DFT results

PBE run on Zr4Se4Te3S, two-dimensional structure (remark: doubtful) finished: ionization potential = 5.05 eV
HSE06@PBE run on InI, (010)-oriented slab, thickness ≈ 12 Å, Na substituted for the outermost In finished: electron affinity = 2.52 eV
LDA run on MoB2(10-10) surface (space group No. 194), t_film = 5.0 Å finished: work function = 4.98 eV
PBE run on Nb2W (space group Fmmm), (001) surface, 13.7 Å film finished: work function = 4.49 eV
PBE run on tetragonal KMnP (space group P4/nmm), rubidium incorporated on the potassium sublattice, under -1.5% of biaxial strain in the (001) plane, 25% Rb (remark: not the ground state) finished: density of states within about 0.4 eV of the Fermi level = 0.701 states/eV per atom, spin polarisation near the Fermi level = -35.61 %, net spin moment of the cell = 6.355 μB, largest spin moment on one atom = 1.701 μB
LDA run on TiPdSi2(100) surface (space group No. 31), t_film = 7.8 Å finished: density of states within about 0.2 eV of the Fermi level = 0.475 states/eV per atom
PBE run on Li2GeO3(100) surface (space group No. 36), t_film = 9.7 Å finished: electron affinity = 2.57 eV
vdW-DF-cx run on WO2, (100) film, about 10 Å thick finished: work function = 5.81 eV
MACE-MPA-0 (machine-learned potential) run on MgCdS2O8 (space group No. 38) (remark: doubtful: the cell and its end members may not have kept one structure) finished: energy of mixing from MgSO4 and CdSO4 in the Cmcm structure = 22.57 meV/atom
PBE run on beta-Si3N4(0001) surface, t_film = 5.9 Å finished: surface energy = 2.58 J/m2 [measured: Si3N4 (phase not stated): mean surface energy 1.8 J/m² (clean powder)]
r2SCAN run on InAl2SbAs2(100) surface (space group No. 44), t_film = 10.5 Å finished: electron affinity = 4.24 eV
PBEsol run on Mg3Si2GeN6 (space group No. 157) (remark: doubtful) finished: hole mass (harmonic mean over directions) = 0.865 m_e
PBEsol run on NbZrO4 (space group No. 115) finished: volume = 10.7 Å³/atom
optB88-vdW run on CaPd2Ge2 (space group No. 139), Pb substituting for Ge (Pb(Ge)), sublattice concentration 1/10 (remark: doubtful: it includes the strain energy of another functional's geometry) finished: substitution energy = 0.78 eV
LDA+SOC run on WSSe (space group No. 164), two-dimensional structure, 2L finished: ionization potential = 5.80 eV
PBEsol run on B20 NiSi, Au substituting for Ni (Au(Ni)), 6.25% Au-doped finished: density of states within about 0.4 eV of the Fermi level = 0.392 states/eV per atom
PBEsol run on Hf2Zr2Se3S5, two-dimensional structure (remark: doubtful: it includes the strain energy of another functional's geometry) finished: energy of mixing from HfZrSe4 and HfZrS4 as such sheets = 1.054 meV/atom
PET-OMAD-S+D3(BJ) (machine-learned potential) run on Mg2Sn3O8(100) surface (space group No. 12), t_film = 14.8 Å finished: surface energy = 0.87 J/m2
PBE run on TiCoNiSi6 (space group P3m1), Ge substituting for Si (next to 3 Co, 6 Si and 1 Ti), 1 in 24 finished: lattice constant a = 3.701 Å, lattice constant c = 10.88 Å, mean distance from the doped site to its 10 nearest neighbours = 2.619 Å, change in volume per atom = 0.630 %
PBE run on ordered Ga0.5Al0.5N(100) surface (space group No. 31), t_film = 6.3 Å finished: ionization potential = 5.83 eV
HSE06@PBE run on CuPt-ordered In0.5Ga0.5P(11-20) surface (space group No. 160), t_film = 8.0 Å finished: electron affinity = 3.74 eV
LDA run on MgCuAl2 (space group Cmcm), (001) surface, 3.5 Å film finished: work function = 4.20 eV
PBEsol run on CaCo2P2 (space group I4/mmm), (100) surface, 3.8 Å film finished: magnetic moment = 0.00 μB/atom
PBE run on BaSb2O6 (space group No. 162) finished: formation energy = -1.86 eV/atom